Computed values

Crystal & Space group & Functional & Minimum optical phonon frequency ω_min at the Γ point (imaginary modes negative) [cm⁻¹] \\
\hline
PbBiScTe4 & I-4m2 & PET-MAD-S 1.6 (machine-learned potential) & -45.22 \\